First-principles data

the gas-phase reaction MoO2Br → MoOBr + O | PBE0-D3(BJ) (remark: not checked against measurements) | enthalpy change for the reaction at 298 K: 586.5 kJ/mol | reaction entropy change, ΔS_r, at 298 K and 1 bar: 142 J/(mol K)
the gas-phase ligand exchange SiHCl3 + BCl3 → SiCl4 + BHCl2 | r2SCAN-D4//ωB97X-D3(BJ) (remark: not checked against measurements) | molar reaction enthalpy Δ_rH at T = 298 K: -11.8 kJ/mol
the gas-phase ligand exchange MoO2Cl2 + AlH3 → MoH(O)2Cl + AlH2Cl | ωB97M-V//ωB97X-D3(BJ) (remark: not checked against measurements) | molar reaction enthalpy Δ_rH at T = 298 K: -42.7 kJ/mol | Gibbs free energy of reaction at 100 °C and 1 bar: -51.2 kJ/mol | Gibbs free energy of reaction at 200 °C and 1 bar: -53.5 kJ/mol | Gibbs free energy of reaction at 300 °C and 1 bar: -55.7 kJ/mol | Gibbs free energy of reaction at 400 °C and 1 bar: -58.0 kJ/mol
gas-phase ligand exchange Al(CH3CH(CH3)O)(CH3)2 + Zn(C2H5)2 → Al(C2H5)(CH3)2 + Zn(CH3CH(CH3)O)(C2H5) | CCSD(T)//ωB97X-D3(BJ) (remark: not checked against measurements) | molar reaction enthalpy Δ_rH at T = 298 K: 79.9 kJ/mol
the gas-phase reaction Ru(dmbd)(CO)2 + C6H5OH → RuH(OC6H5)(dmbd)(CO)2, second reactant: a molecular model of a phenolic hydroxyl; surface modeled: an oxidised carbon mask, or a resist; dmbd: 2,3-dimethylbutadiene | ωB97M-V//ωB97X-D3(BJ) (ωB97X-V for some structures) (remark: not checked against measurements) | molar reaction enthalpy Δ_rH at T = 298 K: -11.1 kJ/mol | Gibbs free energy of reaction at 100 °C and 1 bar: 55.8 kJ/mol | Gibbs free energy of reaction at 200 °C and 1 bar: 74.9 kJ/mol | Gibbs free energy of reaction at 300 °C and 1 bar: 93.9 kJ/mol | Gibbs free energy of reaction at 400 °C and 1 bar: 112.8 kJ/mol
gas-phase ligand exchange between AlH(CH3)2 and SiH2I2 to form Al(CH3)2I and SiH3I | CCSD(T)//ωB97X-D3(BJ) (remark: not checked against measurements) | molar reaction enthalpy Δ_rH at T = 298 K: -86.0 kJ/mol
gas-phase reaction Al(Me-amd)(CH3)2 → Al(CH3NC(CH2)NCH3)(CH3) + CH4, Me-amd: N,N'-dimethylacetamidinate | ωB97M-V//PBE0-D3(BJ) (remark: not checked against measurements) | enthalpy change for the reaction at 298 K: 134.9 kJ/mol
gas-phase oxidative addition of HCl to Mo(CO)5 to form MoHCl(CO)5 | PW6B95-D3(BJ)//ωB97X-D3(BJ) (remark: the same calculation in ωB97M-V missed its lab check on transition metals' reaction enthalpies) | molar reaction enthalpy Δ_rH at T = 298 K: -60.5 kJ/mol